At the LDA level, ZrTe2O8 (space group P-3m1, trigonal) (remark: doubtful: it includes the strain energy of another functional's geometry) shows a heat of formation of -1.6 eV atom⁻¹. At the PBE level, Ga2Al3As2P3 (space group Cm, monoclinic) shows a heat of formation of -0.5 eV atom⁻¹.